Calculated properties

## the reaction Ru(EtCp)2* + H* → Ru(EtCp)* + EtCpH* on Ru(10-15), EtCpH: 1-ethylcyclopentadiene
harmonic transition-state theory on r2SCAN+rVV10//rev-vdW-DF2 results
remark: the same calculation in rev-vdW-DF2 missed its lab check on barriers; the saddle is only one stage's, and another may be higher; DFT didn't follow the whole path
base-10 logarithm of the per-site forward rate constant in s⁻¹ at 200 °C and unit coverages: -3.0
base-10 logarithm of the per-site forward rate constant in s⁻¹ at 300 °C and unit coverages: -0.3
base-10 logarithm of the per-site forward rate constant in s⁻¹ at 400 °C and unit coverages: 1.5
log10 kb (s⁻¹ per site, unit coverages) at 300 °C: -15.1

## O-transfer step from adsorbed CFO to the Mo(110) surface, CFO* → CF* + O*
harmonic transition-state theory on optB88-vdW//rev-vdW-DF2 results
remark: the same calculation in rev-vdW-DF2 missed its lab check on barriers
log10 of the forward rate constant in s⁻¹ at 200 °C: 9.9
log10 of the forward rate constant in s⁻¹ at 300 °C: 10.4
log10 of the forward rate constant in s⁻¹ at 400 °C: 10.8
log10 kb (s⁻¹ per site, unit coverages) at 300 °C: -3.6